First-principles data

According to WC, a slab cut parallel to the (010) plane of HgGa2Se2 (t_film ≈ 9 Å, surface ∥ parent {11-20}_hex) has a conduction band minimum below the vacuum level of 4.17 eV.